Computed values

| Formula | Space group | Method | Result |
|---|---|---|---|
| AgBiAuTe3 | P21/m | r2SCAN+rVV10 | mean atomic volume 28.6 Å³/atom |
| Ir<sub>3</sub>RhCa<sub>2</sub> | R-3m, #166 | DFT (r2SCAN) | size of the spin moment per iridium atom with spin-orbit interaction included 0.00 μB |